First-principles data

DFT-r2SCAN run on Ag2Ba5F12 (C2/m) finished: n(Ag 4d) per atom summed over filled states = 9.9, centre of gravity of the occupied Ag 4d states with respect to the top of the valence band = -0.92 eV, n(Ba 5p) per atom summed over filled states = 5.9, centre of gravity of the occupied Ba 5p states with respect to the top of the valence band = -10.68 eV, n(F 2p) per atom summed over filled states = 5.8, centre of gravity of the occupied F 2p states with respect to the top of the valence band = -3.17 eV
DFT-r2SCAN run on PTe2O7 (Pca21) finished: n(O 2p) per atom summed over filled states = 4.9, centre of gravity of the occupied O 2p states with respect to the top of the valence band = -3.45 eV
DFT-r2SCAN run on CuNaSe2 (Pnnm) finished: n(Cu 3d) per atom summed over filled states = 9.5, centre of gravity of the occupied Cu 3d states with respect to the top of the valence band = -2.94 eV, n(Se 4p) per atom summed over filled states = 4.8, centre of gravity of the occupied Se 4p states with respect to the top of the valence band = -2.25 eV
DFT-r2SCAN run on FeMn2Sr8N8 (C2/m) finished: n(Mn 3d) per atom summed over filled states = 5.3, DOS-weighted average of E − E_F over occupied Mn 3d states = -3.10 eV, n(Fe 3d) per atom summed over filled states = 6.4, DOS-weighted average of E − E_F over occupied Fe 3d states = -2.66 eV, n(N 2p) per atom summed over filled states = 4.5, DOS-weighted average of E − E_F over occupied N 2p states = -3.11 eV